Calculated properties

r2SCAN meta-GGA gives GdZrO4 (Pbam) a largest atomic moment of 6.87 μB, a magnetisation of 0.00 T and a lead of parallel spins over the best other order of -2 meV per magnetic atom.